Simulation summary

Within r²SCAN, the (102) facet of tetragonal MnCo2Ga4 intermetallic (space group P4/mmm, no. 123) is found to have a work function φ of 4.5 eV.

Within GGA-PBEsol, the (20-1) facet of monoclinic Ho2Re2C3 (holmium rhenium carbide) (space group C2/m, no. 12) is found to have a work function φ of 2.7 eV.

The (010) surface of CrB-type YGe (space group Cmcm) was studied in r2SCAN+rVV10, where its work function φ equals 2.6 eV.

The (105) facet of tetragonal YIr2Si2 (yttrium iridium silicide) (space group I4/mmm, no. 139) was studied in r²SCAN, where its work function φ equals 4.0 eV.

The (01-15) facet of rhombohedral CdSn2Sb2 (cadmium tin antimonide) (space group R-3m, no. 166) was studied in r2SCAN+rVV10, where its work function φ equals 4.3 eV.

The (010) facet of orthorhombic CeRh2Si (cerium rhodium silicide) (space group Cmcm, no. 63) was studied in r²SCAN, where its work function φ equals 3.8 eV.

The (130) facet of tetragonal Hf4In5Al intermetallic (space group P4/m, no. 83) was studied in r²SCAN, where its work function φ equals 4.1 eV.

a (110)-oriented B2 ScCo surface was studied in r²SCAN, where its work function φ equals 4.2 eV.

Within LDA, the (221) facet of cubic Ti6IrGa intermetallic (space group Pm-3, no. 200) is found to have a work function φ of 3.9 eV.

Within r²SCAN, the (102) facet of tetragonal LaCu2Ge2 (lanthanum copper germanide) (space group I4/mmm, no. 139) is found to have a work function φ of 3.4 eV.

The (123) facet of orthorhombic La3Mg7In4 intermetallic (space group Immm, no. 71) was studied in r2SCAN+rVV10, where its work function φ equals 3.8 eV.

Within r²SCAN, the (10-1) facet of monoclinic Y2Ni intermetallic (space group C2/m, no. 12) is found to have a work function φ of 2.8 eV.

The (221) facet of cubic NiCu3 intermetallic (space group Pm-3m, no. 221) (nonmagnetic calculation) was studied in r²SCAN, where its work function φ equals 4.6 eV.

Within LDA, the (013) facet of orthorhombic Ru2Si (ruthenium silicide) (space group Pnma, no. 62) is found to have a work function φ of 5.1 eV.

The (101) surface of HfMnSi (space group Pnma) was studied in r²SCAN, where its work function φ equals 3.8 eV.

The (210) surface of A15 Nb3Sn (space group Pm-3n) was studied in r²SCAN, where its work function φ equals 4.1 eV.